Simulation summary

Within r²SCAN on HSE06 geometries, the Zr$_\text{Hf}$-O$_\text{i}$ associate in hafnium oxide in Pca2$_1$ (charge -1, spin 1/2, about C1 symmetry, nucleus: Hf with 7 O at 2.05 to 2.22 Å, 2.07 Å from the atom with the most spin) (remark: this charge is never the stable one; the electron may be partly the host's own) is found to have a net spin on the atom (in its Voronoi cell) of -0.009 electrons.